tetragonal PtSe [P4$_{2}$/mmc, tetragonal] was studied in DFT-HSE06, where its cell volume per atom equals 21.6 Å³/atom.

CaB2C4 [Amm2] was studied in DFT-r2SCAN, where its rigidity modulus equals 88 GPa and its modulus of elasticity in tension equals 220 GPa.

Within r2SCAN+DMFT at 600 K with a fixed double counting, tetragonal MnFeGa$_{2}$ [P4/mmm, tetragonal] is found to have a proportion of states on the magnetic ions at the poorer edge of the DMFT band gap, defined as 0 if the gap is absent or set by a broad band of 0.00 %.

Within DFT-r2SCAN, the (10-10) surface of hexagonal TiReSi [P-62m, hexagonal] is found to have a surface formation energy of 3.06 J/m².

Within DFT-HSE06, zinc-blende aluminum monophosphide is found to have a net magnetic moment μ of 0.00 μ_B/atom.

Within DFT-r2SCAN, ZnAl2S4 [Fd-3m] is found to have a ΔH$_{f}$ of -1.20 eV/atom.

monoclinic SrAl$_{2}$O$_{4}$ (strontium monoaluminate) [P2$_{1}$, monoclinic] was studied in derived from the RPA on the volume (on r2SCAN's orbitals), where its ρ$_{RPA}$ equals 3.54 g/cc.

Within r2SCAN+rVV10, Co3PdTe8 [C2/m] is found to have a net magnetic moment μ of 0.00 μ_B/atom.

Within DFT-HSE06, tetragonal K$_{2}$AlH$_{5}$ [P4/mmm, tetragonal] is found to have a calculated lowest direct bandgap of 3.72 eV.

Within DFT-HSE06, Cu2GaBO4 [I-4] is found to have a calculated band gap of 1.58 eV.

HgGaSbTe [R3m] was studied in r2SCAN+rVV10 (remark: without spin-orbit coupling), where its calculated band gap equals 0.00 eV.

Within DFT-r2SCAN, the (211) surface of C15 ZrW$_{2}$ is found to have a surface formation energy of 3.26 J/m².

ZrS3 [P21/m] was studied in G0W0 with the Bethe-Salpeter equation (from r2SCAN), where its lowest direct exciton energy (G0W0+BSE) equals 2.09 eV and its calculated electron–hole binding energy counted in the optical gap E$_{opt}$ equals 0.25 eV.

hexagonal Ba$_{3}$(BO$_{3}$)As [P6$_{3}$/mmc, hexagonal] was studied in DFT-r2SCAN, where its rigidity modulus equals 30 GPa and its modulus of elasticity in tension equals 74 GPa.

The (10-1) surface of monoclinic Li$_{2}$HfSe$_{3}$ [C2/m, monoclinic] was studied in r2SCAN+rVV10, where its surface formation energy equals 0.56 J/m².

The (100) surface of CCTO (calcium copper titanium oxide) was studied in DFT-r2SCAN, where its VBM depth below vacuum equals 5.15 eV.